Simulation summary

| crystal | system | theory | remark | result |
|---|---|---|---|---|
| Hg–Bi pair (neutral atoms, isolated) | lowest state identified, negative values mean the bismuth end is negative | scalar-relativistic r2SCAN | - | dipole moment with the atoms 1.6 Å apart -0.49 D; dipole moment with the atoms 1.8 Å apart -0.93 D; dipole moment with the atoms 2 Å apart -1.26 D; dipole moment with the atoms 2.2 Å apart -1.54 D; dipole moment with the atoms 2.4 Å apart 0.73 D; dipole moment with the atoms 2.6 Å apart 0.56 D |
| bare cubic TaN(100), distorted | surface Ta atom (bonded to 5 N, and to F of the adsorbate; 0.5 Å below the adsorbate-free surface's top heavy atom; one of 2 alike) beside reacted F2 (split into 2 × F (on Ta)), coverage 0.65 per nm² | RPBE ΔSCF on r2SCAN+rVV10 geometries | its lab check passed, but had no case like this; the thin slab distorts; the surface is metastable, as it has a lower form; the slab is probably too thin, so it may be 0.4 eV off; other products may be lower | Ta 4f7/2 binding energy shift relative to the substrate peak 0.22 eV |
| an isolated pair of neutral Li and Cl atoms | lowest electronic state found, classical scattering by the repulsive part of the potential, by centre-of-mass energy | scalar-relativistic Hartree-Fock | not checked against measurements | elastic momentum-transfer cross section Q_m at 100 eV 1.53 Å²; elastic momentum-transfer cross section Q_m at 300 eV 0.699 Å²; elastic momentum-transfer cross section Q_m at 1000 eV 0.261 Å²; elastic momentum-transfer cross section Q_m at 3000 eV 0.0817 Å² |
| surface reaction MoF5(ads) + BH2(ads) → MoF4(ads) + BH2F(ads) on Mo(110) | - | harmonic transition-state theory on r2SCAN+rVV10//rev-vdW-DF2 | the same calculation in rev-vdW-DF2 missed its lab check on barriers; the saddle is only one stage's, and another may be higher; DFT didn't follow the whole path | log10 k_fwd (s⁻¹ per site, unit coverages) at 200 °C 3.7; log10 k_fwd (s⁻¹ per site, unit coverages) at 300 °C 5.3; log10 k_fwd (s⁻¹ per site, unit coverages) at 400 °C 6.4; log10 k_b (s⁻¹ per site, unit coverages) at 300 °C 4.2 |
| amorphous phase of In-Ga-Zn-O with 3:2:1 cation stoichiometry | In atom (neighbours O at 2.08, 2.11, 2.12 and 2.18 Å; nearest metal Zn at 2.96 Å; 2.19 Å from the defect) with the most spin in its sphere at an O vacancy holding one H (charge 0; as H on metal; the missing O was bonded to 1 In, 1 Ga and 1 Zn; nearest metals Zn at 1.9 Å, Ga at 1.9 Å, In at 2.2 Å, Ga at 3.3 Å and Ga at 3.8 Å) | LAK on r2SCAN geometries | a learned potential made the glass; this form is never the stable one in HSE06 | s-orbital spin population in the atom's PAW sphere 0.075 electrons; n_p↑ − n_p↓ within the atomic PAW sphere 0.064 electrons; d-projected spin population within the atomic PAW sphere 0.008 electrons |
| the gas-phase reaction Hf(CH3)2Cp2 + cyclo[OSiH2OSiH2] → Hf(OSiH2OSiH2CH3)(CH3)Cp2 | second reactant: a molecular model of a siloxane ring of two Si; surface modeled: silica | transition-state theory with Eckart tunneling on PBE0-D3(BJ)//ωB97X-D3(BJ) | not checked against measurements; overstated, as the saddle lies below the reactants | common logarithm of the high-pressure limiting rate coefficient in cm³ molecule⁻¹ s⁻¹ at 100 °C -17.7; common logarithm of the high-pressure limiting rate coefficient in cm³ molecule⁻¹ s⁻¹ at 200 °C -17.4; common logarithm of the high-pressure limiting rate coefficient in cm³ molecule⁻¹ s⁻¹ at 300 °C -17.3; common logarithm of the high-pressure limiting rate coefficient in cm³ molecule⁻¹ s⁻¹ at 400 °C -17.1 |
| the gas-phase dissociative electron attachment e⁻ + tBuSH → CH3C(CH2)(CH3)SH + H⁻ | parent molecule: tert-butanethiol | ωB97M-V//ωB97X-D3(BJ) | not checked against measurements | 0 K thermochemical limit for the reaction 3.51 eV |
| breaking of the Y-O bond in a cluster model of Y2O3, Y(OH)2(H2O)-OY(OH)2(H2O), by HF with H3O⁺ participation in the aqueous phase | 3 additional explicit water molecules, 1 M preassociated etchant, incoming ligand binds to the metal first | r2SCAN-D4/SMD//B3LYP-D4 | this method missed its lab check; rough, as its top isn't a saddle; the metal has fewer neighbors than in many solids, so may react far more easily than its film; the metal may hold too few waters; ωB97M-V's barriers on metals are below measured ones; forms with a further bridge, which can be much lower, were left out | largest free energy barrier at 25 °C measured from the reactants or any preceding minimum 32.7 kJ mol⁻¹; base-10 logarithm of the per-bond Eyring rate in s⁻¹ at 25 °C and a pre-associated etchant concentration of 1 mol L⁻¹ 7.1 |
| HF adsorbed at the fluorinated (-111) face of monoclinic ZrO2, 18.0 F per square nanometre | molecularly adsorbed at 0.75 per nm² | HSE06-D3//r2SCAN+rVV10 | not checked against measurements; the surface is metastable, as it has a lower form | adsorption energy (negative if bound) -0.65 eV |
| bixbyite In2O3(111) slab with 2.3 H adatoms per nm² on its originally bare surface | 1.78 nm² slab cell | r2SCAN+rVV10 | electrons probably enter the slab's conduction band, so it's sensitive to the cell and method; from a provisional projection | H-O ICOHP (avg.), added H attached to 1 O -9.27 eV; mean BO(H–O) by ICOBI, added H bonded to 1 O 0.82 |
| rutile-phase TiO2 | monodomain I-4 phase in a (001) film, in-plane lattice taken 50% of the way from unstrained to that of SnO2, ideal rutile axes a ≤ b, fixed cell at 0 K | GGA-PBEsol | the same calculation in r2SCAN+rVV10 missed its lab check; the field probably drives it into or near another form; undoped rutile TiO2 comes out much too soft | out-of-plane dielectric constant between fields of ±1 MV/cm 520; P_ind normal to the film (E = 1 MV/cm) 46.24 μC cm⁻²; volumetric energy storage density (ESD) at 1 MV/cm applied across the film thickness 23.31 J/cm³ |
| gaseous OsF2⁻ | quartet, anion of: osmium difluoride | ωB97X-D3(BJ) | - | Hirshfeld charge on Os -0.28 e; charge on each fluorine atom by Hirshfeld partitioning -0.36 e; Hirshfeld spin population on the Os atom 2.73; Hirshfeld spin population on each F atom 0.13 |